Simulation summary

DFT-PBEsol gives random substitution of copper by aluminum in copper dialuminide (CuAl2) (I4/mcm) (36% of Cu sites, equivalent to 11.9 per 100 total lattice sites) a crystallographic density Dx of 3.74 g/cm³ and a volumetric strain with respect to the ideal crystal with an equal number of sites (error bar of at least 0.5 percentage points) of 6.7 %.
DFT-PBEsol gives atomic site-swapping disorder in diplatinum silicide (Pt2Si) (I4/mmm) (degree of long-range order η = 0.75, 1 for perfect order, 0 for a random alloy) (remark: even the perfect host changes shape in PBEsol, so it may not keep this structure; the lattice partly rebuilt itself on relaxing; a cell changed shape, which a film might not allow) a crystallographic density Dx of 14.9 g/cm³ and a volumetric strain with respect to the ideal crystal with an equal number of sites (error bar of at least 0.5 percentage points) of 2.0 %.
r2SCAN+rVV10 predicts that orthorhombic Pca2₁ HfO2 ((101) growth plane, -1% biaxial strain) has a volumetric mass density of 10.681 g/cm³ and an effective polar optical phonon frequency of 319 cm^-1.
r2SCAN+rVV10 gives wurtzite ZnO with Be on 8.33% of the cation sites ((0001) film at -2% biaxial strain, one quasi-random Zn44Be4O48 cell) a volumetric mass density of 5.803 g/cm³, an effective polar phonon frequency normal to the c axis of 434 cm^-1 and an effective polar phonon frequency along c of 429 cm^-1.
r2SCAN+rVV10 gives the monoclinic P21/c phase of ZrO2 with 3.12 cat.% Ca, a compensating O-vacancy site fraction of 1.56% and an uncompensated one of 3.12% (σ = 0, single SQS configuration, Zr31CaO61) (remark: only r2SCAN+rVV10 found the lowest electronic state) a volumetric mass density of 5.692 g/cm³.
rev-vdW-DF2 predicts that solid Rh(C11H18P)(CO) (C11H18P has SMILES CCP(CC)CCc1cc[cH-]c1) (molecular crystal, space group Pna21, 4 formula units per primitive cell) has a volumetric mass density of 1.670 g/cm³, a smallest of the lattice parameters a, b and c of 9.886 Å, a second-largest lattice constant of 10.988 Å and a longest lattice parameter of 11.432 Å.
r2SCAN+rVV10 gives tetragonal (P42/nmc) ZrO2 with Ce on 6.25% of the cation sites (clamped to the polar phase's (111) plane at -3% biaxial strain, in its own lowest orientation, one quasi-random Zr30Ce2O64 cell) (remark: the tetragonal cell is distorted, and is tetragonal only on average) a volumetric mass density of 6.013 g/cm³ and an effective polar optical phonon frequency of 281 cm^-1.
r2SCAN+rVV10 gives tetragonal (P42/nmc) ZrO2 with In on 6.25% of the cation sites and Ta on 6.25% of the cation sites (stress-free, one quasi-random Zr28In2Ta2O64 cell) a volumetric mass density of 6.424 g/cm³ and an effective polar optical phonon frequency of 189 cm^-1.
DFT-PBEsol predicts that random substitution of aluminum by nickel in nickel monoaluminide (NiAl) (Pm-3m) (24% of Al sites, equivalent to 11.8 per 100 total lattice sites) (remark: a cell changed shape, which a film might not allow) has a crystallographic density Dx of 6.82 g/cm³ and a volumetric strain with respect to the ideal crystal with an equal number of sites (error bar of at least 0.5 percentage points) of -2.8 %.
r2SCAN+rVV10 gives Mg-substituted m-phase HfO2 (P21/c) with a Mg cation fraction of 6.25% and a compensating O-vacancy fraction of 3.12% (Hf30Mg2O62 SQS supercell, one configuration, matched to the polar phase's (111) plane at +2% biaxial strain, own lowest-energy orientation) a volumetric mass density of 9.995 g/cm³ and an effective polar optical phonon frequency of 332 cm^-1.
r2SCAN+rVV10 predicts that ZrO2 in the tetragonal P42/nmc structure with Gd replacing 12.5% of the cations and F replacing 6.25% of the anions (σ = 0, single SQS configuration, Zr28Gd4O60F4) has a volumetric mass density of 6.334 g/cm³ and an effective polar optical phonon frequency of 221 cm^-1.
r2SCAN+rVV10 predicts that polar orthorhombic (Pca21) ZrO2 with Sn on 18.8% of the cation sites (stress-free, one quasi-random Zr26Sn6O64 cell) has a volumetric mass density of 6.259 g/cm³ and an effective polar optical phonon frequency of 294 cm^-1.
r2SCAN+rVV10 predicts that wurtzite-structure Al0.75Sc0.25N containing 2.08 at.% zinc and 2.08 at.% zirconium relative to total cations (σ = 0, single SQS configuration, Al34Sc12ZrZnN48) has a volumetric mass density of 3.485 g/cm³, an effective polar phonon frequency normal to the c axis of 616 cm^-1 and an effective polar phonon frequency along c of 508 cm^-1.
r2SCAN+rVV10 gives polar orthorhombic (Pca21) Hf0.5Zr0.5O2 with Mg on 6.25% of the cation sites and compensating vacancies on 3.12% of the O sites ((001) film at 0% biaxial strain, one quasi-random Hf15Zr15Mg2O62 cell) a volumetric mass density of 7.895 g/cm³ and an effective polar optical phonon frequency of 298 cm^-1.
r2SCAN+rVV10 gives wurtzite GaN with Li on 2.08% of the cation sites and Ti on 4.17% of the cation sites (stress-free, one quasi-random Ga45Ti2LiN48 cell) a volumetric mass density of 5.965 g/cm³, an effective polar phonon frequency normal to the c axis of 550 cm^-1 and an effective polar phonon frequency along c of 522 cm^-1.
r2SCAN+rVV10 gives wurtzite-structure GaN containing 16.7 at.% zinc and 16.7 at.% silicon relative to total cations ((0001) film, +2% biaxial strain, one Ga32Zn8Si8N48 SQS) a volumetric mass density of 5.574 g/cm³, an effective polar phonon frequency normal to the c axis of 514 cm^-1 and an effective polar phonon frequency along c of 518 cm^-1.
r2SCAN+rVV10 predicts that t-phase ZrO2 (P42/nmc) with 3.12% Ca (cation-site basis) and 1.56% compensating O vacancies (O-site basis) (Zr31CaO63 SQS supercell, one configuration, matched to the polar phase's (111) plane at -1% biaxial strain, own lowest-energy orientation) has a volumetric mass density of 5.999 g/cm³ and an effective polar optical phonon frequency of 211 cm^-1.
r2SCAN+rVV10 predicts that wurtzite Al0.67Sc0.33N doped with 8.33% Y on the cation sites ((0001) film, +1% biaxial strain, one Al28Sc16Y4N48 SQS) has a volumetric mass density of 3.577 g/cm³, an effective polar phonon frequency normal to the c axis of 574 cm^-1 and an effective polar phonon frequency along c of 443 cm^-1.
r2SCAN+rVV10 gives Cr-substituted m-phase HfO2 (P21/c) with a Cr cation fraction of 18.8% and a compensating O-vacancy fraction of 4.69% (σ = 0, single SQS configuration, Hf26Cr6O61) a volumetric mass density of 9.149 g/cm³ and an effective polar optical phonon frequency of 349 cm^-1.
r2SCAN+rVV10 predicts that wurtzite Al0.75Sc0.25N with Mg on 8.33% of the cation sites and Ti on 8.33% of the cation sites (stress-free, one quasi-random Al28Sc12Ti4Mg4N48 cell) has a volumetric mass density of 3.385 g/cm³, an effective polar phonon frequency normal to the c axis of 609 cm^-1 and an effective polar phonon frequency along c of 482 cm^-1.
DFT-PBEsol predicts that random substitution of tungsten by aluminum in Al5W (P6_322) (38% of W sites, equivalent to 6.2 per 100 total lattice sites) has a crystallographic density Dx of 4.63 g/cm³ and a volumetric strain with respect to the ideal crystal with an equal number of sites (error bar of at least 0.5 percentage points) of 2.8 %.
r2SCAN+rVV10 predicts that monoclinic (P21/c) HfO2 with Bi on 6.25% of the cation sites and compensating vacancies on 1.56% of the O sites (stress-free, one quasi-random Hf30Bi2O63 cell) has a volumetric mass density of 10.147 g/cm³ and an effective polar optical phonon frequency of 335 cm^-1.
r2SCAN+rVV10 predicts that tetragonal (P42/nmc) Hf0.5Zr0.5O2 with Sc on 6.25% of the cation sites, compensating vacancies on 1.56% of the O sites and uncompensated vacancies on 1.56% of the O sites (stress-free, one quasi-random Hf15Zr15Sc2O62 cell) has a volumetric mass density of 8.029 g/cm³ and an effective polar optical phonon frequency of 211 cm^-1.
DFT-PBEsol predicts that randomly placed Ta atoms on Si sites in Ta2Si (I4/mcm) (6.2 per 100 lattice sites, or 19% of the Si sites) (remark: many defects may have changed form on relaxing) has a crystallographic density Dx of 14.2 g/cm³ and a volumetric strain with respect to the ideal crystal with an equal number of sites (error bar of at least 0.5 percentage points) of 3.4 %.